First-principles data

1. CuAg5Zn4Ga2 (Pmm2): DFT-r2SCAN net moment 0.0 μB per atom
2. MnGa3Nb11WO36 (P1): r2SCANh (remark: the magnetic order is undecided) net moment 0.1 μB per atom
3. Sr2KNF2 (01-11) surface (#164): DFT-r2SCAN surface energy 0.6 J/m²
4. Be4PoTe3 (#215): r2SCAN+rVV10 energy of formation -0.4 eV per atom
5. ScSBr (Pmmn): r2SCAN+rVV10 energy of formation -2.1 eV per atom
6. MoO3 (10-10) surface (#189): DFT-r2SCAN surface energy 0.3 J/m²
7. Ba3MgSi2O8 (Fd-3): DFT-r2SCAN density 4.40 g/cm³, cohesive energy 5.88 eV/atom
8. Zr4Y2C5ClF (#160): DFT-HSE06 calculated band gap 0.0 eV
9. PrNiGe3 (I4mm), (112) surface, no spin: DFT (LDA) surface energy 1.0 J/m²
10. PON (I212121): r2SCAN+rVV10 bulk modulus 60 GPa [measured: PON (cristobalite-type, I-42d): bulk modulus 83 GPa (298 K, nonhydrostatic compression, Birch-Murnaghan fit spanning a subtle transition at 12-20 GPa, synchrotron X-ray diffraction)]
11. Sn15AcLaBa15O48 (#160): B3LYP energy of formation -2.3 eV per atom
12. Zn8Cu6Ni (#221): DFT-r2SCAN volume 13 Å³ per atom